First-principles data

r2SCAN gives MgRuSn2 in Cmcm, orthorhombic a density of 7.59 g/cm^3, a decomposition energy ΔE_d (compound minus competing phases) of 16 meV/atom, an E_coh per atom of 3.82 eV per atom and a total density of states (TDOS) at E_F of 0.24 per eV per atom.
PBEsol gives Heusler AlCu2Zr a density of 6.93 g/cm^3, a decomposition energy ΔE_d (compound minus competing phases) of 1 meV/atom and a total density of states (TDOS) at E_F of 0.32 per eV per atom.
r2SCAN gives C2HfTa3 in P-3m1, trigonal a density of 14.37 g/cm^3, a decomposition energy ΔE_d (compound minus competing phases) of 36 meV/atom, an E_coh per atom of 8.25 eV per atom and a total density of states (TDOS) at E_F of 0.37 per eV per atom.
r2SCAN+rVV10 gives AlAuTe2 in I-42d, tetragonal a density of 6.73 g/cm^3, a decomposition energy ΔE_d (compound minus competing phases) of 47 meV/atom and an E_coh per atom of 3.44 eV per atom.
r2SCAN+rVV10 gives HgMgTe2 in I-42d, tetragonal a density of 5.86 g/cm^3, a decomposition energy ΔE_d (compound minus competing phases) of 15 meV/atom and an E_coh per atom of 2.47 eV per atom.
r2SCAN predicts that Re3Rh in P63/mmc, hexagonal has a density of 19.09 g/cm^3, a decomposition energy ΔE_d (compound minus competing phases) of -52 meV/atom, an E_coh per atom of 7.19 eV per atom and a total density of states (TDOS) at E_F of 0.85 per eV per atom.
r2SCAN+rVV10 predicts that Y3Pt2In3 in P-62m has a density of 9.04 g/cm^3, a decomposition energy ΔE_d (compound minus competing phases) of 23 meV/atom, an E_coh per atom of 5.15 eV per atom and a total density of states (TDOS) at E_F of 0.55 per eV per atom.
r2SCAN predicts that Ba3Ir2O9 in R-3c, rhombohedral has a density of 7.64 g/cm^3, a decomposition energy ΔE_d (compound minus competing phases) of -28 meV/atom and an E_coh per atom of 5.17 eV per atom.
r2SCAN+rVV10 predicts that Cs2InH5 in P4/mmm has a density of 3.72 g/cm^3, a decomposition energy ΔE_d (compound minus competing phases) of 23 meV/atom and an E_coh per atom of 2.17 eV per atom.
r2SCAN+rVV10 predicts that O4SnTi in Cmm2, orthorhombic has a density of 5.69 g/cm^3, a decomposition energy ΔE_d (compound minus competing phases) of 22 meV/atom and an E_coh per atom of 5.94 eV per atom.
r2SCAN predicts that Mg2P2Zn in P3m1, trigonal has a density of 3.19 g/cm^3 and a decomposition energy ΔE_d (compound minus competing phases) of 16 meV/atom.
r2SCAN+rVV10 predicts that AsInTeZn in R3m, rhombohedral has a density of 5.64 g/cm^3, a decomposition energy ΔE_d (compound minus competing phases) of 10 meV/atom and an E_coh per atom of 2.91 eV per atom.
r2SCAN gives Au2InY2 in P4/mbm, tetragonal a density of 9.75 g/cm^3, a decomposition energy ΔE_d (compound minus competing phases) of -8 meV/atom, an E_coh per atom of 4.41 eV per atom and a total density of states (TDOS) at E_F of 0.64 per eV per atom.
r2SCAN gives AlO6Ta2 in P42/mnm, tetragonal a density of 8.36 g/cm^3, a decomposition energy ΔE_d (compound minus competing phases) of 34 meV/atom and an E_coh per atom of 7.13 eV per atom.
r2SCAN gives CoMnSi4 in I4/m, tetragonal a density of 4.91 g/cm^3, a decomposition energy ΔE_d (compound minus competing phases) of 193 meV/atom, an E_coh per atom of 4.56 eV per atom and a total density of states (TDOS) at E_F of 0.26 per eV per atom.
r2SCAN gives V3GaN in Cmcm a density of 6.64 g/cm^3, a decomposition energy ΔE_d (compound minus competing phases) of 4 meV/atom, an E_coh per atom of 5.10 eV per atom and a total density of states (TDOS) at E_F of 0.49 per eV per atom.
r2SCAN predicts that BeCaO4Zn2 in I-42m, tetragonal has a density of 4.72 g/cm^3, a decomposition energy ΔE_d (compound minus competing phases) of 89 meV/atom and an E_coh per atom of 4.78 eV per atom.
r2SCAN gives Ir4PrSr in F-43m, cubic a density of 14.61 g/cm^3, a decomposition energy ΔE_d (compound minus competing phases) of 18 meV/atom and a total density of states (TDOS) at E_F of 1.11 per eV per atom.
r2SCAN predicts that O6SrV2 in Pbcn, orthorhombic (spin-restricted) has a density of 4.20 g/cm^3 and an E_coh per atom of 5.91 eV per atom.
r2SCAN predicts that AlCoMn2 in F-43m, cubic has a density of 6.54 g/cm^3, a decomposition energy ΔE_d (compound minus competing phases) of 29 meV/atom, an E_coh per atom of 3.98 eV per atom and a total density of states (TDOS) at E_F of 0.22 per eV per atom.
r2SCAN gives Li6Sn3Tl in P21/m, monoclinic a density of 5.06 g/cm^3, a decomposition energy ΔE_d (compound minus competing phases) of 26 meV/atom, an E_coh per atom of 2.47 eV per atom and a total density of states (TDOS) at E_F of 0.23 per eV per atom.
r2SCAN+rVV10 gives ClGaGd in P-3m1, trigonal a density of 5.96 g/cm^3, a decomposition energy ΔE_d (compound minus competing phases) of 1 meV/atom and an E_coh per atom of 4.49 eV per atom.
r2SCAN predicts that KSc3Se4 in P63/mmc has a density of 4.40 g/cm^3, a decomposition energy ΔE_d (compound minus competing phases) of 18 meV/atom, an E_coh per atom of 4.72 eV per atom and a total density of states (TDOS) at E_F of 0.47 per eV per atom.
PBEsol predicts that Bi5Cu4S10 in C2/m, monoclinic has a density of 6.73 g/cm^3, a decomposition energy ΔE_d (compound minus competing phases) of 6 meV/atom and a total density of states (TDOS) at E_F of 0.36 per eV per atom. Experimentally, Bi5Cu4S10 (C2/m) has a density of 6.39 g/cm³ (single crystal, X-ray density, X-ray diffraction).